Computed values

1. NdMgSnSb (space group P4/nmm), (102) surface: PET-MAD adsorption energy of whole NH3 by a learned potential, which relaxed the structures -1.25 eV